| Compound | Space group | System | Theory | Result |
|---|---|---|---|---|
| ordered NI0.5Br0.5Cl | P-1, triclinic | - | r2SCAN+D3(BJ) | mean distance from I to its 2 nearest neighbours 2.560 Å |
| Zr3C2 | P-3m1, trigonal | -1.5% (11-20) biaxial strain | HSE06 | volume 15.2 Å³ per atom |